DFT results

We ran DFT-r2SCAN on YPd4Au8 in I4/mmm and found that its first-neighbor distance r(Pd–Au) is 2.70 Å and its first-neighbor distance r(Y–Au) is 3.04 Å.
When Rb2ZrSi3O9 in P6_3/m is calculated with DFT-r2SCAN, the ⟨q_Bader⟩(Rb) is 0.89 e, the ⟨q_Bader⟩(Zr) is 2.80 e, the ⟨q_Bader⟩(Si) is 3.33 e and the ⟨q_Bader⟩(O) is -1.62 e.
When BaCo(CO3)F2 in P6_3 is calculated with r2SCAN+U, the calculated smallest direct gap is 3.98 eV.
When ordered Mg0.5Zn0.5O in R-3m is calculated with DFT-r2SCAN, the first-neighbor distance r(Zn–O) is 1.74 Å and the first-neighbor distance r(Mg–O) is 2.10 Å.
We ran DFT-r2SCAN on Pt4CuZnAl2 in R-3m and found that its ρλ along the worst axis is 8.78 ×10⁻¹⁶ Ω m².
We ran r2SCAN+rVV10 on ordered MgTe0.5Se0.5 in P3m1 and found that its 11 component of the elastic stiffness tensor in Voigt notation is 64.3 GPa, its 12 component of the elastic stiffness tensor in Voigt notation is 35.8 GPa, its 13 component of the elastic stiffness tensor in Voigt notation is 30.3 GPa, its 33 component of the elastic stiffness tensor in Voigt notation is 68.3 GPa, its 44 component of the elastic stiffness tensor in Voigt notation is 12.7 GPa and its 14 component of the elastic stiffness tensor in Voigt notation is -1.0 GPa.
When WPt2Au in P4/mmm is calculated with DFT-r2SCAN, the real permittivity ε′ at 633 nm is -7.8 and the imaginary permittivity ε″ at 633 nm is 27.
When Bi2Se2Cl7 in P4/n is calculated with r2SCAN+rVV10, the Bi 6s electron count per atom (filled states) is 2.0, the mean energy of the filled bismuth 6s states measured from the valence band edge is -8.70 eV, the Bi 6p electron count per atom (filled states) is 1.8, the Se 4p electron count per atom (filled states) is 3.7, the Cl 3p electron count per atom (filled states) is 5.5 and the mean energy of the filled chlorine 3p states measured from the valence band edge is -1.35 eV.
We ran r2SCAN shifted to the HSE06 gap + SOC on BiGeSbO6 in P312 and found that its direct-transition absorption onset at α = 1 × 10⁴ cm⁻¹ is 3.57 eV, its calculated blueshift of the absorption onset from the bandgap is 0.34 eV, its direct-transition absorption onset at α = 10 × 10⁴ cm⁻¹ is 3.97 eV, its direct-transition absorption coefficient α(589 nm) is 0.00 per μm and its photovoltaic efficiency limit of a 0.5 μm film from direct optical transitions is 0.8 %.
We ran DFT-r2SCAN on Pd2AgAu3 in Fddd and found that its interband contribution to ε_2 at 3 eV is 10 and its interband contribution to ε_2 at 5 eV is 4.8.
When Sr7ZrSi6O21 in R-3 is calculated with DFT-r2SCAN, the 15 component of the elastic stiffness tensor in Voigt notation is -5.2 GPa.
When PdZnIn in Cmcm is calculated with DFT-r2SCAN, the Zn quadrupolar coupling constant C_Q (absolute value) is 25.0 MHz, the highest NQR transition frequency for Zn is 7.36 MHz, the EFG V_zz (In) is -7.34 ×10²¹ V/m², the asymmetry parameter η of the In EFG tensor is 0.51, the In quadrupolar coupling constant C_Q (absolute value) is 137 MHz and the highest NQR transition frequency for In is 22.4 MHz.